First-principles data

Calculations on an H atom (neighbours Ga at 1.57 Å (which has 3 O), Zn at 2.13 Å (3 O); nearest O at 2.52 and 2.53 Å) at an O vacancy holding one H (charge -1; as H on metal; the missing O was bonded to 1 In, 1 Ga and 1 Zn; nearest metals Zn at 1.8 Å, In at 1.8 Å, In at 2.8 Å, In at 2.9 Å and Ga at 3.1 Å) in amorphous indium gallium zinc oxide with an atomic ratio of In:Ga:Zn = 4:2:3 with LAK on r2SCAN geometries (remark: such values missed their lab check, which had only other elements; a learned potential made the glass; metals trap two of the electrons, and in HSE06 such forms are almost never as stable as charge +1) yield a ²H C_Q of 0.076 MHz and an asymmetry parameter of the nuclear quadrupole interaction of 0.11.
With r2SCAN meta-GGA, we obtain for an H atom (neighbours In at 1.92 Å (which has 5 O), In at 1.95 Å (5 O); nearest O at 2.85 and 2.86 Å) at an O vacancy holding two H (charge +2; as one H on metal and a hydroxyl; the missing O was bonded to 2 In and 1 Zn; nearest metals In at 2.1 Å, In at 2.1 Å, Zn at 2.6 Å, Zn at 3.6 Å and Zn at 3.6 Å) in reduced-density amorphous InGaZnO4 (ρ = 5.53 g cm⁻³) (remark: such values missed their lab check, which had only other elements; a learned potential made the glass) a ²H C_Q of 0.058 MHz and an asymmetry parameter of the nuclear quadrupole interaction of 0.15.
Calculations on an H atom (neighbours Ga at 1.54 Å (which has 3 O), Ga at 1.86 Å (4 O); nearest O at 2.27 and 2.43 Å) at interstitial H (charge -1; as H on metal; nearest metals Ga at 1.5 Å, Ga at 1.9 Å, Ga at 2.9 Å, Ga at 3.2 Å and Ga at 3.3 Å) in non-crystalline Ga2O3 with r2SCAN meta-GGA (remark: such values missed their lab check, which had only other elements; a learned potential made the glass; usually not the lowest form at this charge) yield a ²H C_Q of 0.096 MHz and an asymmetry parameter of the nuclear quadrupole interaction of 0.16.
Calculations on an H atom (of a hydroxyl; nearest O at 0.994 and 1.78 Å; its O has Zn at 1.94 Å (which has 3 O), Zn at 2.01 Å (4 O), Zn at 2.15 Å (4 O)) at interstitial H (charge +1; as a hydroxyl; nearest metals Zn at 2.4 Å, Zn at 2.5 Å, Zn at 2.5 Å, Zn at 2.6 Å and Ga at 2.8 Å) in amorphous indium gallium zinc oxide with an atomic ratio of In:Ga:Zn = 1:3:6 with LAK on r2SCAN geometries (remark: such values missed their lab check, which had only other elements; a learned potential made the glass) yield a ²H C_Q of 0.209 MHz and an asymmetry parameter of the nuclear quadrupole interaction of 0.04.
Calculations on an H atom (neighbours Zn at 1.86 Å (which has 4 O), In at 1.97 Å (4 O); nearest O at 2.81 and 2.84 Å) at an O vacancy holding one H (charge +1; as H on metal; the missing O was bonded to 2 In and 2 Zn; nearest metals Zn at 1.8 Å, In at 2.2 Å, Zn at 2.6 Å, In at 3.1 Å and Ga at 3.1 Å) in amorphous indium gallium zinc oxide with an atomic ratio of In:Ga:Zn = 3:1:1 with HSE06 on r2SCAN geometries (remark: such values missed their lab check, which had only other elements; a learned potential made the glass) yield a ²H C_Q of 0.049 MHz and an asymmetry parameter of the nuclear quadrupole interaction of 0.07.
Calculations on an H atom (neighbours Zn at 1.69 Å (which has 3 O), Zn at 1.84 Å (4 O), In at 2.20 Å (5 O); nearest O at 2.67 and 2.69 Å) at interstitial H (charge -1; as H on metal; nearest metals Zn at 1.7 Å, Zn at 1.8 Å, In at 2.2 Å, Zn at 3.3 Å and Zn at 3.3 Å) in amorphous In-Zn oxide (In:Zn = 1:1) with LAK on r2SCAN geometries (remark: such values missed their lab check, which had only other elements; a learned potential made the glass; usually not the lowest form at this charge; includes a lasting rearrangement of the glass) yield a ²H C_Q of 0.049 MHz and an asymmetry parameter of the nuclear quadrupole interaction of 0.59.
Calculations on an H atom (of a hydroxyl; nearest O at 1.004 and 1.64 Å; its O has Zn at 2.04 Å (which has 4 O), In at 2.17 Å (4 O), In at 2.35 Å (6 O)) at an O vacancy holding two H (charge +2; as one H on metal and a hydroxyl; the missing O was bonded to 2 In and 2 Zn; nearest metals Zn at 2.0 Å, In at 2.1 Å, In at 2.6 Å, Zn at 3.0 Å and Zn at 3.0 Å) in indium zinc oxide (amorphous, 1 In per 2 Zn) with HSE06 on r2SCAN geometries (remark: such values missed their lab check, which had only other elements; a learned potential made the glass) yield a ²H C_Q of 0.187 MHz and an asymmetry parameter of the nuclear quadrupole interaction of 0.06.
Calculations on an H atom (of a hydroxyl; nearest O at 1.007 and 1.59 Å; its O has Zn at 2.10 Å (which has 4 O), In at 2.21 Å (5 O), In at 2.28 Å (5 O)) at interstitial H (charge +1; as a hydroxyl; nearest metals Ga at 2.5 Å, Zn at 2.6 Å, In at 2.7 Å, Zn at 2.8 Å and In at 3.0 Å) in amorphous In-Ga-Zn oxide (In:Ga:Zn = 2:1:1) with LAK on r2SCAN geometries (remark: such values missed their lab check, which had only other elements; a learned potential made the glass; includes a lasting rearrangement of the glass) yield a ²H C_Q of 0.174 MHz and an asymmetry parameter of the nuclear quadrupole interaction of 0.11.
With LAK on r2SCAN geometries, we obtain for an H atom (of a hydroxyl; nearest O at 0.977 and 1.81 Å; its O has In at 2.09 Å (which has 5 O), In at 2.28 Å (6 O)) at interstitial H (charge +1; as a hydroxyl; nearest metals In at 2.4 Å, In at 2.6 Å, Ga at 2.7 Å, In at 3.1 Å and In at 3.3 Å) in amorphous In-Ga-Zn oxide (In:Ga:Zn = 2:2:1) (remark: such values missed their lab check, which had only other elements; a learned potential made the glass; includes a lasting rearrangement of the glass) a ²H C_Q of 0.258 MHz and an asymmetry parameter of the nuclear quadrupole interaction of 0.06.
With HSE06 on r2SCAN geometries, we obtain for an H atom (neighbours Zn at 1.61 Å (which has 3 O), In at 2.06 Å (4 O); nearest O at 2.35 and 2.45 Å) at interstitial H (charge -1; as H on metal; nearest metals Zn at 1.6 Å, In at 2.1 Å, Ga at 2.4 Å, Ga at 3.1 Å and Ga at 3.2 Å) in amorphous indium gallium zinc oxide with an atomic ratio of In:Ga:Zn = 1:3:2 (remark: such values missed their lab check, which had only other elements; a learned potential made the glass; usually not the lowest form at this charge; includes a lasting rearrangement of the glass) a ²H C_Q of 0.059 MHz and an asymmetry parameter of the nuclear quadrupole interaction of 0.53.
Calculations on an H atom (neighbours Zn at 1.71 Å (which has 3 O), Zn at 1.72 Å (3 O); nearest O at 2.76 and 2.77 Å) at interstitial H (charge -1; as H on metal; nearest metals Zn at 1.7 Å, Zn at 1.7 Å, Zn at 2.8 Å, Ga at 2.8 Å and Zn at 3.1 Å) in amorphous Ga-Zn oxide (Ga:Zn = 1:2) with LAK on r2SCAN geometries (remark: such values missed their lab check, which had only other elements; a learned potential made the glass; usually not the lowest form at this charge) yield a ²H C_Q of 0.058 MHz and an asymmetry parameter of the nuclear quadrupole interaction of 0.28.
With LAK on r2SCAN geometries, we obtain for an H atom (of a hydroxyl; nearest O at 0.975 and 2.15 Å; its O has Zn at 2.02 Å (which has 4 O), In at 2.30 Å (5 O), In at 2.55 Å (6 O)) at interstitial H (charge -1; as a hydroxyl; nearest metals Zn at 2.6 Å, In at 2.6 Å, Zn at 3.0 Å, In at 3.0 Å and In at 3.2 Å) in amorphous indium gallium zinc oxide with an atomic ratio of In:Ga:Zn = 5:1:3 (remark: such values missed their lab check, which had only other elements; a learned potential made the glass; it may ionize in a larger cell; metals trap two of the electrons, and in HSE06 such forms are almost never as stable as charge +1; includes a lasting rearrangement of the glass) a ²H C_Q of 0.272 MHz and an asymmetry parameter of the nuclear quadrupole interaction of 0.02.